{"formula": "luzonite Ga3AlAs4", "sg": "P-43m", "case": "Sr on Ga's site, an ordered alloy", "xc": "r2SCAN", "Q_Bader(Sr), q = -1 [e]": 1.41}